DFT results

## amorphous SiO2 surface bearing 4.1 OH groups per nm², reaction [C4H10O2Si]H* + MoCl5 → [C4H10O2Si]MoCl4* + HCl at a full inhibitor layer of butyltrihydroxysilane (bound by Si(nBu)(OH)3 + H* → SiC4H11O2* + H2O; 2.8 per nm²), less one molecule per cell,, A = 1.45 nm², P = 10 Pa
transition-state theory on optB88-vdW//r2SCAN+rVV10 results
remark: not checked against measurements; an unconfirmed saddle; one patch of a glass that a learned potential made; the separated products may be too high; the slab has a lower form; with estimated vibrations
log10 of the net rate per site in s⁻¹ at 250 °C, ignoring competing reactions: 3.4
log10 of the net rate per site in s⁻¹ at 400 °C, ignoring competing reactions: 2.9
log10 of the net rate per site in s⁻¹ at 550 °C, ignoring competing reactions: 2.3